First-principles data

Calculations on Cs2KVF6 in R-3m with r2SCAN+U yield an ω_max of 549 cm-1, a zone-center wavenumber ν_LO of the highest longitudinal mode of 549 cm-1, a mean phonon frequency of 204 cm-1, a Debye temperature θ_D from the average phonon frequency of 391 K, a largest frequency gap in the phonon band structure of 90 cm-1 and a ZPE of 37.9 meV atom⁻¹.

Calculations on SrSn3S4 in Pm with r2SCAN+rVV10 yield an ω_max of 313 cm-1, a zone-center wavenumber ν_LO of the highest longitudinal mode of 313 cm-1, a mean phonon frequency of 150 cm-1, a Debye temperature θ_D from the average phonon frequency of 288 K, a largest frequency gap in the phonon band structure of 0 cm-1 and a ZPE of 28.0 meV atom⁻¹.

With r2SCAN+U, we obtain for delafossite CuCrO2 an ω_max of 745 cm-1, a zone-center wavenumber ν_LO of the highest longitudinal mode of 744 cm-1, a mean phonon frequency of 377 cm-1, a Debye temperature θ_D from the average phonon frequency of 724 K, a largest frequency gap in the phonon band structure of 7 cm-1 and a ZPE of 70.2 meV atom⁻¹.

Calculations on MgMnO3 in Pnma with r2SCAN+U yield an ω_max of 775 cm-1, a mean phonon frequency of 407 cm-1, a Debye temperature θ_D from the average phonon frequency of 781 K, a largest frequency gap in the phonon band structure of 24 cm-1, a ZPE of 75.7 meV atom⁻¹ and a constant-volume specific heat (Cv, 298 K) of 0.707 J/g·K.

Calculations on LaCrGe3 in P63/mmc with r²SCAN (remark: may be too low, without LO-TO splitting) yield an ω_max of 275 cm-1.

Calculations on β-Ca3N2 with r²SCAN yield an ω_max of 522 cm-1, a zone-center wavenumber ν_LO of the highest longitudinal mode of 522 cm-1, a mean phonon frequency of 270 cm-1, a Debye temperature θ_D from the average phonon frequency of 517 K, a largest frequency gap in the phonon band structure of 0 cm-1 and a ZPE of 50.1 meV atom⁻¹.

Calculations on MgZn3Se4 in P-43m with r²SCAN yield an ω_max of 321 cm-1, a zone-center wavenumber ν_LO of the highest longitudinal mode of 319 cm-1, a mean phonon frequency of 163 cm-1, a Debye temperature θ_D from the average phonon frequency of 313 K, a largest frequency gap in the phonon band structure of 62 cm-1 and a ZPE of 30.3 meV atom⁻¹.

Calculations on Ca3Co(CN)3 in P63/m with r²SCAN yield an ω_max of 1800 cm-1, a mean phonon frequency of 457 cm-1, a Debye temperature θ_D from the average phonon frequency of 877 K, a largest frequency gap in the phonon band structure of 1023 cm-1, a ZPE of 85.0 meV atom⁻¹ and a constant-volume specific heat (Cv, 298 K) of 0.700 J/g·K.

Calculations on CoCrS3 in P21/m with r²SCAN (remark: may be too low, without LO-TO splitting) yield an ω_max of 396 cm-1.

With r²SCAN, we obtain for YHfSbO6 in P-31c an ω_max of 700 cm-1, a zone-center wavenumber ν_LO of the highest longitudinal mode of 700 cm-1, a mean phonon frequency of 363 cm-1, a Debye temperature θ_D from the average phonon frequency of 696 K, a largest frequency gap in the phonon band structure of 38 cm-1 and a ZPE of 67.4 meV atom⁻¹.

With r²SCAN, we obtain for FeAl2Se3S in P1 an ω_max of 446 cm-1, a zone-center wavenumber ν_LO of the highest longitudinal mode of 446 cm-1, a mean phonon frequency of 213 cm-1, a Debye temperature θ_D from the average phonon frequency of 408 K, a largest frequency gap in the phonon band structure of 43 cm-1 and a ZPE of 39.5 meV atom⁻¹.

With r²SCAN, we obtain for CsCl-type CoSi in Pm-3m an ω_max of 421 cm-1, a mean phonon frequency of 263 cm-1, a Debye temperature θ_D from the average phonon frequency of 504 K, a largest frequency gap in the phonon band structure of 0 cm-1, a ZPE of 48.8 meV atom⁻¹ and a constant-volume specific heat (Cv, 298 K) of 0.498 J/g·K. In experiments on CoSi (B20, P213), the Debye temperature is 625 K (from elastic constants).

Calculations on Rb4K2Fe2O5 in C2/m with r2SCAN+U yield an ω_max of 700 cm-1, a zone-center wavenumber ν_LO of the highest longitudinal mode of 700 cm-1, a mean phonon frequency of 196 cm-1, a Debye temperature θ_D from the average phonon frequency of 376 K, a largest frequency gap in the phonon band structure of 275 cm-1 and a ZPE of 36.5 meV atom⁻¹.

With r²SCAN, we obtain for AgPdTeO6 in P-31c (remark: has imaginary modes; may be too low, without LO-TO splitting) an ω_max of 651 cm-1.

Calculations on double perovskite Ba2ZnWO6 with r²SCAN yield an ω_max of 813 cm-1, a mean phonon frequency of 299 cm-1, a Debye temperature θ_D from the average phonon frequency of 573 K, a largest frequency gap in the phonon band structure of 102 cm-1, a ZPE of 55.6 meV atom⁻¹ and a constant-volume specific heat (Cv, 298 K) of 0.329 J/g·K.

With r²SCAN, we obtain for olivine LiScGeO4 an ω_max of 868 cm-1, a zone-center wavenumber ν_LO of the highest longitudinal mode of 868 cm-1, a mean phonon frequency of 384 cm-1, a Debye temperature θ_D from the average phonon frequency of 737 K, a largest frequency gap in the phonon band structure of 54 cm-1 and a ZPE of 71.4 meV atom⁻¹.

Calculations on Li2PdGa in F-43m with r²SCAN yield an ω_max of 432 cm-1, a mean phonon frequency of 233 cm-1, a Debye temperature θ_D from the average phonon frequency of 448 K, a largest frequency gap in the phonon band structure of 112 cm-1, a ZPE of 43.4 meV atom⁻¹ and a constant-volume specific heat (Cv, 298 K) of 0.462 J/g·K.

Calculations on CuWO4 in P-1 with r²SCAN yield an ω_max of 1028 cm-1, a zone-center wavenumber ν_LO of the highest longitudinal mode of 1028 cm-1, a mean phonon frequency of 382 cm-1, a Debye temperature θ_D from the average phonon frequency of 733 K, a largest frequency gap in the phonon band structure of 107 cm-1 and a ZPE of 71.1 meV atom⁻¹.

Calculations on PKU-5 (Al4B6O15) with r²SCAN yield an ω_max of 1500 cm-1, a zone-center wavenumber ν_LO of the highest longitudinal mode of 1500 cm-1, a mean phonon frequency of 636 cm-1, a Debye temperature θ_D from the average phonon frequency of 1219 K, a largest frequency gap in the phonon band structure of 170 cm-1 and a ZPE of 118.2 meV atom⁻¹.

With r²SCAN, we obtain for BaGd2O4 in Fd-3m an ω_max of 545 cm-1, a mean phonon frequency of 256 cm-1, a Debye temperature θ_D from the average phonon frequency of 490 K, a largest frequency gap in the phonon band structure of 72 cm-1, a ZPE of 47.5 meV atom⁻¹ and a constant-volume specific heat (Cv, 298 K) of 0.291 J/g·K.

Calculations on Ti3O5 in C2/m with r2SCAN+U yield an ω_max of 815 cm-1, a zone-center wavenumber ν_LO of the highest longitudinal mode of 815 cm-1, a mean phonon frequency of 374 cm-1, a Debye temperature θ_D from the average phonon frequency of 718 K, a largest frequency gap in the phonon band structure of 0 cm-1 and a ZPE of 69.6 meV atom⁻¹.

Calculations on LiInSi2O6 clinopyroxene with r²SCAN yield an ω_max of 1156 cm-1, a zone-center wavenumber ν_LO of the highest longitudinal mode of 1156 cm-1, a mean phonon frequency of 477 cm-1, a Debye temperature θ_D from the average phonon frequency of 916 K, a largest frequency gap in the phonon band structure of 47 cm-1 and a ZPE of 88.8 meV atom⁻¹.

With r2SCAN+rVV10, we obtain for SrYAgSe3 in Cmcm an ω_max of 221 cm-1 and a zone-center wavenumber ν_LO of the highest longitudinal mode of 221 cm-1.

With r²SCAN, we obtain for Ag3BiF8 in P2 (remark: has imaginary modes; may be too low, without LO-TO splitting) an ω_max of 439 cm-1.